Relaxed structures from a DFT study of interstitial O near the interface of SiO2 on the polar faces of 4H-SiC

They can include metastable forms and reference structures, such as a clean host or a free molecule. Learned potentials proposed many of the starting structures, and made any amorphous part.

A periodic cell (C91H8O64Si120), relaxed in r2SCAN:
283
Lattice="11.0972 0 0 -0.4268 11.089 0 -0.8096 0.6209 25.9901" pbc="T T T"
C 4.044 4.614 0.494
C 4.919 1.615 0.636
C 3.169 7.611 0.613
C 1.87 2.357 0.749
C 0.923 5.278 0.658
C 6.152 6.833 0.699
C 8.264 8.997 0.702
C 10.843 0.078 0.768
C 7.94 0.98 0.772
C 9.985 3.004 0.782
C 7.018 3.853 0.777
C 9.143 6.019 0.838
C 0.17 8.261 0.788
C 5.298 9.789 0.792
C 2.308 10.545 0.762
Si 2.726 5.832 1.124
Si 3.611 2.877 1.226
Si 5.724 5.1 1.286
Si 4.872 8.058 1.335
Si 1.884 8.797 1.33
Si 7.022 10.278 1.296
Si 1.447 0.639 1.381
Si 6.581 2.14 1.351
Si 0.581 3.552 1.351
Si 8.714 4.274 1.415
Si -0.251 6.557 1.408
Si 7.838 7.294 1.363
Si 9.971 9.467 1.377
Si 4.027 11.021 1.359
Si 9.618 1.322 1.514
C 2.728 5.822 3.096
C 6.581 2.125 3.238
C 3.607 2.878 3.155
C 0.604 3.593 3.238
C 5.715 5.087 3.189
C 7.861 7.297 3.242
C 4.867 8.049 3.216
C 1.892 8.784 3.221
C 7.023 10.281 3.208
C 4.025 11.016 3.239
C 1.457 0.65 3.259
C 9.591 1.361 3.342
C 8.718 4.322 3.278
C -0.242 6.547 3.268
C 9.989 9.496 3.258
Si 5.297 3.365 3.84
Si 2.325 4.108 3.804
Si 4.431 6.317 3.81
Si 1.479 7.05 3.834
Si 6.579 8.545 3.847
Si 6.16 0.404 3.866
Si 3.175 1.159 3.853
Si 0.201 1.879 3.916
Si 8.284 2.603 3.9
Si 10.431 4.822 3.885
Si 7.424 5.57 3.857
Si 9.57 7.78 3.887
Si 3.594 9.285 3.859
Si 0.608 10.006 3.876
Si 8.717 10.723 3.907
C 5.304 3.364 5.741
C 2.333 4.111 5.722
C 7.432 5.579 5.748
C 4.442 6.325 5.72
C 1.482 7.057 5.735
C 6.581 8.547 5.743
C 6.162 0.4 5.757
C 3.177 1.158 5.756
C 0.194 1.885 5.791
C 8.288 2.612 5.777
C 10.435 4.834 5.765
C 9.577 7.79 5.769
C 3.599 9.288 5.755
C 0.614 10.014 5.771
C 8.718 10.736 5.785
Si 1.475 0.655 6.401
Si 9.573 1.38 6.39
Si 6.577 2.122 6.382
Si 3.604 2.88 6.382
Si 0.633 3.616 6.379
Si 8.72 4.345 6.374
Si 5.72 5.096 6.36
Si 2.752 5.829 6.375
Si -0.224 6.563 6.37
Si 7.857 7.311 6.367
Si 4.874 8.05 6.37
Si 1.899 8.782 6.386
Si 10.005 9.515 6.402
Si 7.008 10.261 6.401
Si 4.029 11.011 6.39
C 5.722 5.104 8.244
C -0.216 6.574 8.248
C 7.859 7.324 8.243
C 1.475 0.662 8.291
C 9.574 1.383 8.262
C 6.577 2.119 8.264
C 3.609 2.879 8.282
C 0.64 3.622 8.258
C 8.728 4.35 8.252
C 2.754 5.835 8.276
C 4.882 8.055 8.266
C 1.903 8.788 8.278
C 10.008 9.526 8.286
C 7.011 10.271 8.291
C 4.03 11.012 8.287
Si 6.989 3.852 8.842
Si 9.16 6.108 8.834
Si 7.871 0.911 8.921
Si 4.878 1.646 8.94
Si 1.906 2.396 8.925
Si 10.036 3.1 8.855
Si 4.03 4.604 8.917
Si 1.05 5.341 8.913
Si 6.161 6.824 8.893
Si 3.184 7.559 8.918
Si 0.195 8.294 8.907
Si 8.294 9.039 8.911
Si 5.306 9.776 8.924
Si 2.328 10.515 8.917
Si -0.667 11.259 8.912
C 10.051 3.095 10.717
C 6.985 3.848 10.694
C 9.163 6.119 10.683
C 7.878 0.922 10.832
C 1.907 2.41 10.83
C 4.038 4.612 10.824
C 1.051 5.344 10.824
C 6.168 6.829 10.791
C 3.193 7.568 10.826
C 0.195 8.295 10.799
C 8.297 9.045 10.807
C 5.311 9.782 10.828
C 2.327 10.522 10.805
C -0.668 11.273 10.804
C 4.88 1.651 10.869
Si 8.733 4.354 11.113
Si 1.473 0.676 11.411
Si 5.772 5.093 11.398
Si -0.256 6.562 11.41
Si 7.883 7.3 11.402
Si 1.898 8.8 11.429
Si 10.016 9.543 11.41
Si 9.588 1.426 11.46
Si 6.605 2.164 11.459
Si 3.602 2.906 11.5
Si 0.605 3.624 11.462
Si 2.765 5.845 11.462
Si 4.904 8.06 11.47
Si 7.021 10.279 11.451
Si 4.024 10.997 11.479
C 8.742 4.343 12.837
C 1.481 0.685 13.266
C 5.819 5.086 13.279
C -0.281 6.54 13.315
C 7.905 7.276 13.301
C 1.883 8.803 13.307
C 10.023 9.565 13.281
C 7.024 10.285 13.342
C 9.588 1.458 13.438
C 6.622 2.181 13.394
C 0.57 3.635 13.416
C 2.786 5.865 13.368
C 4.925 8.059 13.412
C 4.026 10.984 13.397
C 3.588 2.933 13.458
Si 7.64 5.443 13.813
Si 3.175 1.159 13.944
Si 8.358 2.884 13.895
Si 10.198 4.798 13.865
Si 4.557 6.305 13.932
Si 1.426 7.079 13.913
Si 9.601 7.822 13.869
Si 0.627 10.057 13.9
Si 8.734 10.785 13.943
Si 6.17 0.433 13.977
Si 0.231 1.885 13.994
Si 5.351 3.42 13.973
Si 6.667 8.533 13.981
Si 3.566 9.222 14.039
Si 2.251 4.204 14.055
C 8.722 4.412 15.162
H 1.274 7.153 15.362
O 9.543 7.961 15.501
O 0.697 10.245 15.547
O 6.039 0.442 15.594
O 2.99 1.064 15.573
O 5.51 3.635 15.606
O 4.791 6.173 15.563
O 6.995 8.578 15.616
O 8.74 10.535 15.576
O 0.447 1.689 15.655
O 2.004 4.5 15.675
O 3.361 8.949 15.659
Si 1.568 0.591 16.206
H 8.701 4.453 16.247
Si 8.493 9.026 16.152
Si 5.19 4.926 16.534
H 10.409 1.78 17.119
Si 2.409 5.151 17.117
O 2.47 6.771 17.124
Si 3.125 8.262 17.125
Si 6.213 0.771 17.154
O 7.446 1.805 17.296
O 3.888 4.578 17.427
O 6.282 5.312 17.657
O 8.766 8.996 17.719
O 1.752 0.51 17.798
O 4.882 1.485 17.767
O 4.593 8.185 17.799
O 6.087 10.436 17.884
O 10.007 1.56 17.971
O 2.145 9.159 18.055
O 1.504 4.601 18.343
Si 8.59 2.19 18.373
O 8.704 3.814 18.477
O 8.971 6.523 18.701
Si 5.607 9.093 18.662
Si 1.52 10.4 18.892
Si 8.445 8.035 18.977
O 6.833 8.143 19.126
Si 4.576 2.253 19.17
Si 5.91 5.063 19.257
O 3.032 2.685 19.355
O 5.542 3.501 19.416
Si 8.721 5.105 19.462
O 0.038 10.162 19.468
Si 1.881 3.758 19.693
H 4.849 5.944 19.737
O 8.125 1.509 19.77
O 4.834 9.575 19.982
O 7.256 5.269 20.133
O 0.556 2.989 20.23
O 2.499 10.715 20.164
O 4.982 1.188 20.308
O 9.197 8.613 20.281
O 9.842 4.858 20.584
Si -0.914 9.82 20.721
Si 4.051 10.793 20.674
O 2.347 4.768 20.906
Si 8.647 1.197 21.264
Si -0.519 3.603 21.293
O 9.254 11.033 21.253
O 9.501 2.499 21.731
O 0.877 6.742 21.826
O 0.122 9.335 21.884
O 7.344 0.933 22.212
Si 1.552 5.314 22.223
O 4.504 10.679 22.226
O 0.364 4.224 22.525
Si 0.282 7.959 22.696
O 9.438 6.351 22.984
Si 5.614 11.522 23.071
O 9.814 7.743 23.217
O 2.475 5.569 23.534
O 5.208 1.57 23.838
O 1.22 8.052 24.001
O 8.668 4.29 24.11
O 4.05 3.7 24.189
O 9.765 1.964 24.32
O 5.055 5.976 24.305
O 3.985 8.207 24.265
O 6.689 8.225 24.272
O 8.707 10.341 24.334
O 6.154 10.632 24.296
O 0.012 11.166 24.346
O 2.58 1.609 24.369
O 2.493 10.183 24.379
Si 9.378 5.713 24.489
Si 3.644 5.178 24.596
Si 4.049 2.209 24.738
Si 5.34 7.49 24.82
Si 2.512 8.617 24.775
Si 7.309 9.649 24.83
Si 1.507 11.325 24.915
Si 9.643 11.568 24.895
Si 8.753 2.994 25.069
O -0.23 5.716 25.202
O 7.427 2.016 25.358
O 8.353 6.597 25.373
H 0.988 2.979 25.643
H 6.256 4.465 25.672
H -0.667 8.832 25.682
H 4.479 10.432 25.69

A periodic cell (C91H8O64Si120), relaxed in r2SCAN:
283
Lattice="11.0972 0 0 -0.4268 11.089 0 -0.8096 0.6209 25.9901" pbc="T T T"
C 4.05 4.613 0.512
C 3.168 7.623 0.624
C 8.33 9.045 0.612
C 7.991 1.05 0.711
C 4.946 1.634 0.663
C 0.978 5.307 0.719
C 6.124 6.854 0.694
C 10.885 0.158 0.781
C 1.899 2.391 0.774
C 10.018 3.087 0.812
C 7.042 3.897 0.768
C 9.198 6.087 0.806
C 0.2 8.307 0.795
C 5.32 9.815 0.77
C 2.337 10.567 0.771
Si 2.753 5.849 1.175
Si 7.067 10.319 1.217
Si 6.617 2.177 1.336
Si 3.633 2.89 1.253
Si 5.733 5.117 1.295
Si 7.861 7.343 1.283
Si 4.871 8.093 1.33
Si 1.905 8.826 1.347
Si 1.485 0.676 1.401
Si 0.617 3.593 1.393
Si 8.744 4.343 1.389
Si -0.217 6.601 1.428
Si 10.006 9.526 1.35
Si 4.055 11.042 1.369
Si 9.649 1.39 1.499
C 2.759 5.846 3.126
C 6.612 2.156 3.225
C 3.632 2.899 3.174
C 5.734 5.113 3.191
C 7.882 7.333 3.19
C 4.884 8.076 3.211
C 1.917 8.81 3.233
C 10.013 9.533 3.239
C 7.054 10.314 3.158
C 4.051 11.038 3.244
C 1.487 0.676 3.274
C 9.613 1.4 3.331
C 0.631 3.617 3.269
C 8.742 4.373 3.26
C -0.206 6.581 3.282
Si 6.191 0.43 3.847
Si 5.324 3.388 3.842
Si 2.352 4.129 3.827
Si 7.446 5.611 3.838
Si 4.456 6.345 3.82
Si 6.605 8.578 3.814
Si 3.201 1.18 3.866
Si 0.222 1.903 3.924
Si 8.31 2.645 3.887
Si 10.455 4.855 3.888
Si 1.507 7.078 3.852
Si 9.588 7.814 3.865
Si 3.617 9.311 3.866
Si 0.629 10.031 3.878
Si 8.738 10.758 3.884
C 6.182 0.42 5.744
C 5.323 3.384 5.742
C 2.352 4.129 5.737
C 7.448 5.606 5.734
C 4.461 6.347 5.724
C 1.502 7.077 5.747
C 6.598 8.571 5.721
C 3.195 1.175 5.765
C 0.209 1.902 5.797
C 8.305 2.639 5.767
C 10.45 4.856 5.767
C 9.59 7.813 5.755
C 3.615 9.307 5.759
C 0.629 10.033 5.772
C 8.732 10.76 5.769
Si 1.489 0.672 6.404
Si 9.585 1.4 6.384
Si 6.595 2.141 6.375
Si 3.622 2.897 6.389
Si 0.646 3.634 6.382
Si 8.733 4.369 6.369
Si 5.738 5.116 6.357
Si 2.77 5.848 6.383
Si -0.211 6.585 6.367
Si 7.871 7.335 6.355
Si 4.894 8.071 6.366
Si 1.915 8.802 6.39
Si 10.016 9.536 6.393
Si 7.024 10.281 6.388
Si 4.049 11.029 6.389
C 8.734 4.363 8.247
C 5.732 5.116 8.242
C -0.21 6.588 8.245
C 7.867 7.337 8.234
C 1.484 0.674 8.293
C 9.581 1.395 8.257
C 6.586 2.13 8.259
C 3.619 2.89 8.287
C 0.648 3.633 8.26
C 2.764 5.846 8.281
C 4.893 8.068 8.263
C 1.912 8.801 8.28
C 10.015 9.539 8.279
C 7.019 10.283 8.283
C 4.041 11.024 8.287
Si 6.996 3.862 8.84
Si 9.165 6.119 8.828
Si 7.878 0.921 8.916
Si 4.887 1.655 8.942
Si 1.914 2.406 8.927
Si 10.042 3.111 8.852
Si 4.038 4.613 8.92
Si 1.056 5.352 8.912
Si 6.169 6.835 8.889
Si 3.193 7.57 8.918
Si 0.201 8.306 8.903
Si 8.3 9.05 8.903
Si 5.314 9.787 8.923
Si 2.336 10.527 8.917
Si -0.661 11.27 8.909
C 10.05 3.098 10.714
C 6.984 3.851 10.692
C 9.162 6.122 10.679
C 7.878 0.924 10.829
C 1.908 2.412 10.833
C 4.038 4.612 10.829
C 1.051 5.346 10.823
C 6.167 6.832 10.788
C 3.193 7.57 10.825
C 0.193 8.299 10.794
C 8.296 9.047 10.8
C 5.31 9.785 10.828
C 2.328 10.527 10.806
C -0.668 11.276 10.802
C 4.88 1.652 10.872
Si 8.731 4.357 11.111
Si 1.472 0.678 11.415
Si 5.771 5.095 11.398
Si -0.258 6.564 11.404
Si 7.882 7.301 11.396
Si 1.897 8.802 11.424
Si 10.012 9.545 11.403
Si 7.02 10.281 11.447
Si 9.586 1.427 11.458
Si 6.606 2.165 11.458
Si 3.6 2.903 11.505
Si 0.602 3.624 11.46
Si 2.763 5.846 11.461
Si 4.901 8.061 11.47
Si 4.021 10.999 11.484
C 8.735 4.339 12.836
C 1.472 0.678 13.272
C 5.812 5.081 13.281
C -0.289 6.535 13.308
C 7.897 7.271 13.293
C 1.875 8.797 13.3
C 10.012 9.559 13.274
C 7.017 10.279 13.336
C 9.579 1.452 13.439
C 6.616 2.175 13.394
C 0.56 3.626 13.413
C 2.778 5.858 13.368
C 4.915 8.053 13.414
C 4.014 10.979 13.406
C 3.578 2.921 13.469
Si 7.633 5.439 13.811
Si 8.352 2.879 13.894
Si 10.192 4.793 13.862
Si 4.547 6.297 13.934
Si 1.416 7.074 13.906
Si 9.592 7.816 13.861
Si 0.614 10.045 13.893
Si 8.725 10.776 13.943
Si 6.163 0.424 13.973
Si 3.158 1.146 13.97
Si 0.22 1.874 14
Si 5.343 3.411 13.973
Si 2.239 4.194 14.05
Si 6.657 8.526 13.973
Si 3.552 9.213 14.042
C 8.716 4.407 15.161
H 1.255 7.15 15.352
O 9.531 7.947 15.493
O 0.664 10.211 15.539
O 6.04 0.414 15.589
O 2.948 1.027 15.602
O 5.5 3.619 15.606
O 4.771 6.157 15.567
O 6.978 8.561 15.607
O 8.726 10.516 15.578
O 0.418 1.66 15.662
O 1.97 4.475 15.666
O 3.321 8.928 15.66
Si 8.475 9.004 16.145
Si 1.52 0.546 16.227
H 8.697 4.448 16.247
Si 5.161 4.904 16.533
H 10.367 1.73 17.11
Si 2.371 5.116 17.11
O 2.419 6.733 17.11
Si 3.058 8.23 17.118
Si 6.186 0.731 17.151
O 7.415 1.762 17.32
O 3.852 4.549 17.415
O 4.849 1.449 17.736
O 6.241 5.274 17.671
O 8.728 8.943 17.715
O 4.513 8.16 17.807
O 1.201 11.502 17.827
O 6.036 10.393 17.882
O 9.979 1.505 17.967
O 2.062 9.096 18.056
O 1.467 4.559 18.333
Si 8.567 2.13 18.392
O 8.676 3.753 18.511
O 8.907 6.451 18.694
Si 5.546 9.052 18.658
Si 8.362 7.961 18.944
Si 1.445 10.313 18.93
Si 4.514 2.199 19.139
O 6.752 8.056 19.064
O 2.946 2.568 19.273
Si 5.837 5.027 19.263
O 5.435 3.473 19.421
Si 8.653 5.051 19.483
O 0.027 9.997 19.624
Si 1.834 3.666 19.653
H 4.788 5.926 19.735
O 8.116 1.44 19.787
O 4.819 9.536 20.005
O 7.183 5.211 20.144
O 0.474 2.963 20.192
O 2.463 10.654 20.163
O 4.937 1.142 20.277
O 9.041 8.538 20.277
O 9.744 4.824 20.645
Si 4.011 10.754 20.671
Si 10.068 9.664 20.801
O 2.393 4.6 20.886
Si 8.623 1.121 21.284
Si -0.573 3.56 21.295
O 9.213 10.948 21.284
O 1.073 6.685 21.743
O 9.48 2.425 21.758
O -0.229 9.017 22.056
O 7.302 0.861 22.207
Si 1.603 5.207 22.171
O 4.426 10.679 22.234
O 0.349 4.198 22.485
Si 0.199 7.627 22.731
Si 5.59 11.443 23.08
O 9.995 6.758 23.168
O 2.445 5.425 23.537
O 7.618 8.525 23.559
O 5.279 1.501 23.927
O 1.108 7.907 24.048
O 8.778 4.53 24.128
O 4.109 3.647 24.207
O 3.869 8.151 24.213
O 4.974 5.921 24.291
O 2.369 10.103 24.338
O 6.091 10.458 24.252
O 8.675 10.767 24.28
O 0.027 11.296 24.345
O 2.658 1.565 24.371
O 9.95 2.248 24.391
Si 9.632 5.893 24.468
Si 3.6 5.09 24.616
O 6.674 7.964 24.555
Si 7.478 9.762 24.708
Si 4.105 2.17 24.777
Si 5.16 7.416 24.833
Si 2.396 8.553 24.767
Si 10.138 0.727 24.915
Si 1.519 11.323 24.922
Si 8.832 3.201 25.074
O 7.532 2.141 25.307
O -0.056 5.623 25.281
O 8.689 6.834 25.381
H 1.009 3.02 25.669
H 6.263 4.512 25.663
H -0.619 8.876 25.689
H 4.463 10.436 25.668

A periodic cell (C91H8O64Si120), relaxed in r2SCAN:
283
Lattice="11.0972 0 0 -0.4268 11.089 0 -0.8096 0.6209 25.9901" pbc="T T T"
C 4.05 4.613 0.512
C 3.168 7.623 0.624
C 8.33 9.045 0.611
C 7.991 1.05 0.71
C 4.946 1.635 0.663
C 0.978 5.307 0.719
C 6.124 6.854 0.693
C 10.885 0.158 0.781
C 1.899 2.391 0.774
C 10.018 3.086 0.812
C 7.042 3.897 0.768
C 9.198 6.087 0.806
C 0.2 8.307 0.795
C 5.32 9.815 0.77
C 2.337 10.566 0.771
Si 2.753 5.849 1.174
Si 7.067 10.319 1.217
Si 6.617 2.177 1.336
Si 3.633 2.89 1.253
Si 5.733 5.116 1.294
Si 7.861 7.343 1.283
Si 4.871 8.093 1.329
Si 1.905 8.826 1.347
Si 10.006 9.526 1.35
Si 1.485 0.676 1.401
Si 0.617 3.593 1.393
Si 8.744 4.343 1.388
Si -0.217 6.601 1.428
Si 4.055 11.042 1.369
Si 9.649 1.39 1.499
C 2.759 5.846 3.126
C 6.612 2.156 3.225
C 3.632 2.899 3.173
C 5.734 5.113 3.191
C 7.882 7.333 3.189
C 4.884 8.076 3.211
C 1.917 8.81 3.233
C 10.013 9.533 3.239
C 7.054 10.314 3.158
C 4.051 11.038 3.244
C 1.487 0.676 3.273
C 9.613 1.4 3.331
C 0.631 3.617 3.268
C 8.742 4.373 3.259
C -0.206 6.581 3.282
Si 6.191 0.43 3.847
Si 5.323 3.388 3.841
Si 2.352 4.129 3.827
Si 7.446 5.611 3.838
Si 4.456 6.345 3.82
Si 6.604 8.578 3.814
Si 3.201 1.18 3.866
Si 0.222 1.903 3.924
Si 8.31 2.645 3.887
Si 10.455 4.855 3.888
Si 1.507 7.078 3.852
Si 9.588 7.814 3.865
Si 3.617 9.311 3.866
Si 0.629 10.031 3.878
Si 8.738 10.758 3.884
C 6.182 0.42 5.744
C 5.323 3.384 5.742
C 2.352 4.129 5.737
C 7.448 5.606 5.734
C 4.461 6.347 5.724
C 1.501 7.077 5.747
C 6.598 8.571 5.721
C 3.195 1.175 5.765
C 0.209 1.902 5.796
C 8.305 2.639 5.767
C 10.45 4.856 5.767
C 9.59 7.813 5.755
C 3.615 9.307 5.759
C 0.628 10.033 5.772
C 8.732 10.76 5.769
Si 1.489 0.672 6.404
Si 9.585 1.4 6.384
Si 6.595 2.141 6.375
Si 3.622 2.897 6.389
Si 0.646 3.634 6.382
Si 8.733 4.369 6.369
Si 5.738 5.116 6.357
Si 2.77 5.848 6.383
Si -0.211 6.585 6.367
Si 7.871 7.335 6.355
Si 4.894 8.071 6.366
Si 1.914 8.802 6.39
Si 10.016 9.536 6.393
Si 7.024 10.281 6.388
Si 4.049 11.029 6.389
C 8.734 4.363 8.247
C 5.732 5.116 8.242
C -0.21 6.588 8.245
C 7.867 7.337 8.234
C 1.484 0.674 8.293
C 9.581 1.395 8.257
C 6.586 2.13 8.259
C 3.619 2.89 8.287
C 0.648 3.633 8.261
C 2.764 5.846 8.281
C 4.892 8.068 8.264
C 1.912 8.802 8.28
C 10.015 9.539 8.279
C 7.019 10.283 8.283
C 4.041 11.024 8.287
Si 6.996 3.862 8.84
Si 9.165 6.119 8.829
Si 7.878 0.921 8.917
Si 4.887 1.655 8.942
Si 1.913 2.406 8.927
Si 10.041 3.111 8.852
Si 4.038 4.613 8.92
Si 1.055 5.352 8.912
Si 6.169 6.835 8.889
Si 3.193 7.57 8.918
Si 0.201 8.306 8.903
Si 8.3 9.05 8.904
Si 5.314 9.787 8.923
Si 2.336 10.527 8.918
Si -0.661 11.27 8.909
C 10.05 3.098 10.715
C 6.984 3.851 10.693
C 9.162 6.122 10.679
C 7.878 0.924 10.829
C 1.907 2.412 10.833
C 4.038 4.612 10.829
C 1.051 5.346 10.823
C 6.167 6.832 10.789
C 3.193 7.57 10.825
C 0.193 8.299 10.794
C 8.296 9.047 10.8
C 5.31 9.786 10.829
C 2.327 10.527 10.806
C -0.668 11.277 10.802
C 4.88 1.653 10.872
Si 8.731 4.357 11.111
Si 1.471 0.678 11.415
Si 5.771 5.095 11.398
Si -0.259 6.564 11.405
Si 7.881 7.301 11.396
Si 1.896 8.802 11.425
Si 10.012 9.545 11.404
Si 7.02 10.281 11.447
Si 9.586 1.427 11.459
Si 6.605 2.165 11.458
Si 3.6 2.903 11.506
Si 0.602 3.624 11.461
Si 2.763 5.846 11.461
Si 4.901 8.062 11.47
Si 4.021 10.999 11.484
C 8.735 4.339 12.836
C 1.472 0.678 13.272
C 5.811 5.081 13.281
C -0.289 6.535 13.308
C 7.897 7.272 13.294
C 1.874 8.797 13.3
C 10.012 9.559 13.275
C 7.017 10.279 13.337
C 9.579 1.452 13.439
C 6.615 2.175 13.395
C 0.56 3.626 13.414
C 2.778 5.859 13.368
C 4.915 8.053 13.414
C 4.014 10.979 13.407
C 3.578 2.921 13.47
Si 7.632 5.439 13.812
Si 8.352 2.879 13.894
Si 10.191 4.793 13.863
Si 4.547 6.297 13.935
Si 1.416 7.074 13.906
Si 9.592 7.816 13.861
Si 0.614 10.045 13.893
Si 8.725 10.777 13.944
Si 6.163 0.424 13.973
Si 3.158 1.147 13.97
Si 0.22 1.874 14
Si 5.343 3.412 13.973
Si 6.657 8.526 13.973
Si 3.551 9.213 14.043
Si 2.239 4.194 14.05
C 8.716 4.408 15.162
H 1.255 7.15 15.353
O 9.531 7.947 15.493
O 0.664 10.212 15.54
O 6.04 0.414 15.589
O 2.948 1.027 15.602
O 5.5 3.62 15.607
O 4.771 6.157 15.567
O 6.977 8.561 15.607
O 8.726 10.516 15.578
O 0.418 1.661 15.663
O 1.97 4.476 15.666
O 3.321 8.928 15.66
Si 8.475 9.004 16.146
Si 1.52 0.546 16.227
H 8.696 4.448 16.248
Si 5.161 4.905 16.533
H 10.366 1.729 17.11
Si 2.37 5.117 17.11
O 2.418 6.734 17.111
Si 3.058 8.23 17.119
Si 6.186 0.731 17.152
O 7.415 1.763 17.321
O 3.852 4.55 17.415
O 4.848 1.447 17.737
O 6.241 5.276 17.67
O 8.728 8.942 17.715
O 4.513 8.161 17.807
O 1.201 11.502 17.828
O 6.038 10.392 17.882
O 9.978 1.505 17.967
O 2.062 9.097 18.057
O 1.467 4.559 18.333
Si 8.567 2.131 18.392
O 8.677 3.753 18.512
O 8.907 6.452 18.694
Si 5.546 9.053 18.658
Si 8.362 7.961 18.945
Si 1.445 10.313 18.93
Si 4.514 2.199 19.139
O 6.751 8.057 19.065
O 2.947 2.569 19.273
Si 5.837 5.027 19.262
O 5.437 3.473 19.417
Si 8.653 5.051 19.483
O 0.027 9.997 19.625
Si 1.835 3.667 19.653
H 4.788 5.924 19.735
O 8.115 1.44 19.787
O 4.819 9.538 20.005
O 7.183 5.211 20.144
O 0.475 2.964 20.192
O 2.463 10.655 20.164
O 4.936 1.144 20.279
O 9.041 8.538 20.277
O 9.743 4.824 20.646
Si 4.011 10.755 20.672
Si 10.067 9.665 20.801
O 2.394 4.601 20.885
Si 8.622 1.121 21.284
Si -0.572 3.561 21.296
O 9.212 10.948 21.284
O 1.072 6.686 21.742
O 9.48 2.425 21.758
O -0.229 9.018 22.056
O 7.302 0.862 22.207
Si 1.604 5.208 22.171
O 4.427 10.679 22.234
O 0.35 4.199 22.485
Si 0.198 7.627 22.731
Si 5.59 11.444 23.08
O 9.995 6.758 23.167
O 2.446 5.427 23.535
O 7.618 8.526 23.559
O 5.279 1.501 23.927
O 1.108 7.907 24.047
O 8.779 4.529 24.127
O 4.107 3.647 24.206
O 3.869 8.15 24.212
O 4.975 5.92 24.291
O 2.37 10.103 24.338
O 6.091 10.458 24.253
O 8.674 10.768 24.28
O 0.027 11.294 24.345
O 2.658 1.565 24.371
O 9.951 2.248 24.391
Si 9.633 5.893 24.468
Si 3.6 5.091 24.615
O 6.673 7.964 24.555
Si 7.477 9.762 24.708
Si 4.104 2.17 24.777
Si 5.16 7.415 24.833
Si 2.397 8.553 24.766
Si 10.138 0.727 24.915
Si 1.519 11.323 24.922
Si 8.832 3.201 25.073
O 7.532 2.141 25.306
O -0.055 5.623 25.28
O 8.689 6.834 25.38
H 1.009 3.02 25.669
H 6.263 4.511 25.662
H -0.619 8.876 25.689
H 4.463 10.436 25.668
